Compound & Space group & System & Method & Result \\
\hline
Ba₂CuS₃ & P6̄, #174 & - & SevenNet-l3i5 (machine-learned potential) & volume 35.5 Å³ per atom \\
RuCo₂NiSi₈ & Cm, #8 & pressurized to 8 GPa & DFT-r2SCAN & longest distance from Ru to its first shell of neighbours 2.404 Å; change in volume -3.753 % \\
cubic lithium bismuthide & Fm3̄m, #225 & uniaxial strain ∥ [111]: -2.25%, transverse dimensions constant & PET-OMat-S (machine-learned potential) & lowest optical phonon at the zone centre (negative if imaginary) 151.7 cm⁻¹ \\
NbSiC₂ & P6₃mc, #186 & - & DFT-PBEsol & lowest optical phonon at the zone centre (negative if imaginary) 68.37 cm⁻¹ \\
InCu₇O₄ & C2/m, #12 & - & DFT-PBE & bulk modulus 80 GPa \\
ordered Si₀.₅Ge₀.₅ & P6₃/mmc, #194 & - & GFN1-xTB (tight binding) & density of states within about 0.2 eV of the Fermi level 0.493 states/eV per atom; mean Fermi velocity 6.287 10⁵ m/s; shear modulus (Hill average) 34.34 GPa; Young's modulus (Hill average) 92.83 GPa; energy relative to the P-3m1 structure 366.7 meV/atom \\
wurtzite germanium carbide & P6₃mc, #186 & - & DFT-PBEsol & volume 11.9 Å³ per atom \\
hexagonal tungsten mononitride & P6̄m2, #187 & uniaxial strain ε = +1% along [11̄00] & DFT-PBEsol & lowest optical phonon at the zone centre (negative if imaginary) 474.5 cm⁻¹ \\